Computed values

Compound, Symmetry, Functional, Lanthanum electric field gradient (Vzz) [×10²¹ V/m²], EFG asymmetry parameter η at the La site, abs(CQ) for La [MHz], Highest ν_NQR(La) [MHz], Scandium electric field gradient (Vzz) [×10²¹ V/m²], EFG asymmetry parameter η at the Sc site
Cr1 La2 Sc1 Se6, P2_1/c, r²SCAN, -7.12, 0.13, 35.5, 7.59, 1.40, 0.53